DFT results

GeIrNb [Pnma], (001) surface plane, 7.5 Å thin film | DFT-PBE | electronic density of states near the Fermi level (within about 0.2 eV): 0.640 states/eV per atom
CoRu [R-3m], (11-20) surface plane, 7.7 Å thin film | DFT-PBEsol (remark: not the ground state) | electronic density of states near the Fermi level (within about 0.2 eV): 1.499 states/eV per atom | spin polarisation in the vicinity of the Fermi level: -6.74 % | largest local spin magnetic moment μ_spin: 1.455 μ_B